nickel substituted for one silicon atom 1.4 Å beneath the silicon-terminated (011) surface of RhSi with the MnP-type structure, axes b < a < c; BEEF-vdW on rescaled rev-vdW-DF2 geometries (remark: the same calculation in rev-vdW-DF2 missed its lab check on pure metals); substitution energy (Ni taken from ferromagnetic solid Ni, Si returned to solid Si): 2.34 eV; segregation energy (from the like site 4.2 Å deep, negative if this site is favored): -0.17 eV